Computed values

[Meep, on r2SCAN] orthorhombic Mn4BeB3 (#44): contrast of the mask's dense lines = 96.3 %, mask's difference in best focus between two pitches = 6.2 nm
[at 0 K, r2SCAN] monoclinic RbVWO6 (#9): largest clamped Pockels coefficient r = 26.89 pm/V, largest clamped n³r over the permittivity along the field = 6.76 pm/V, clamped n³r in the best direction = 295.6 pm/V
[r2SCAN] trigonal BaBi6O (#164) (remark: with spin-orbit coupling): energy above competing phases = 56 meV/atom
[r2SCAN+rVV10] trigonal ordered Cs0.5K0.5SnSb (#156): formation energy = -0.44 eV/atom
[phonons at Γ and the response to a field (r2SCAN)] tetragonal BaSrAuSb (#129), temperature: 300, bands: hse06, carriers: holes, doping: 19: static permittivity, as AMSET was given it = 27.6, polar phonon's effective energy = 15 meV
[r2SCAN] trigonal YSi9O2 (#164): volume = 18.3 Å³/atom
[r2SCAN] Chevrel-phase LaMo6Se8 (remark: the magnetic order is undecided): largest atomic moment = 0.06 μB, magnetisation = 0.03 T, size of the spin polarisation at Fermi level = 14 %, lead of parallel spins over the best other order = 1 meV per magnetic atom
[PBEsol, with HSE06's band energies] WSeS (R3m), carriers: holes: acoustic phonons' share of the holes' resistance, to the nearest 5% = 60 %, holes' density-of-states mass on HSE06's bands = 0.59 mₑ